AlNbO4 in I-4m2, neutral Nb-on-Al antisite, 30-atom cell, from the pure elements by MACE-MPA-0 (machine-learned potential) => formation energy 1.13 eV